Simulation summary

We ran ωB97X-D3(BJ) on gaseous NbCl5(OH2)⁻ (doublet, anion of: aquapentachloroniobium) and found that its maximum Cl-Nb-O angle is 170 °.